Calculated properties

compound	system	method	remark	binding energy (positive if bound) relative to 2 separate atoms of interstitial F 5.3 Å into the amorphous SiO2 (Fermi level at the VBM of Si0.75Ge0.25) [eV]	binding energy (positive if bound) relative to 2 separate atoms of interstitial F 5.3 Å into the amorphous SiO2 (Fermi level at mid-gap of Si0.75Ge0.25) [eV]	binding energy (positive if bound) relative to 2 separate atoms of interstitial F 5.3 Å into the amorphous SiO2 (Fermi level at the CBM of Si0.75Ge0.25) [eV]
O vacancy with added 2 F near the interface of SiO2 on Si0.75Ge0.25(001) strained to Si	z = 5.6 Å into amorphous SiO₂, with z = 0 at interface 1	HSE06	one site in one model; its depth differs with its charge; not checked against measurements	5.61	4.70	3.78